Calculated properties

compound  symmetry  method  frequency of the lowest Γ-point optical mode (negative values denote imaginary frequencies) [cm⁻¹]
CoRh  P-6m2  DFT-PBEsol  161.6